Computed values

Q: What does optB88-vdW give for wolframite-type manganese tungstate?
A: The effective isotropic shear modulus μ is 57.7 GPa, the isotropic Young's modulus is 151 GPa, the Poisson's ratio of a randomly oriented polycrystal is 0.308, the elastic stiffness coefficient c11 is 189 GPa, the elastic stiffness coefficient c12 is 87.2 GPa and the elastic stiffness coefficient c13 is 101 GPa.